Computed values

| Compound | Case | Theory | Remark | Binding energy (positive if bound) relative to 2 separate atoms of interstitial H 5.2 Å into the amorphous Al2O3 (Fermi level at the VBM of amorphous InGaZnO4) [eV] | Binding energy (positive if bound) relative to 2 separate atoms of interstitial H 5.2 Å into the amorphous Al2O3 (Fermi level at mid-gap of amorphous InGaZnO4) [eV] | Binding energy (positive if bound) relative to 2 separate atoms of interstitial H 5.2 Å into the amorphous Al2O3 (Fermi level at the CBM of amorphous InGaZnO4) [eV] |
|---|---|---|---|---|---|---|
| an O vacancy with added 2 H near the interface of amorphous Al2O3 on amorphous InGaZnO4 | 0.6 Å into the amorphous Al2O3 from interface 1 | HSE06 | one site in one model; a lower structure may be missing; the passivant doesn't stay bonded at the defect; not checked against measurements | -0.44 | -0.44 | -0.44 |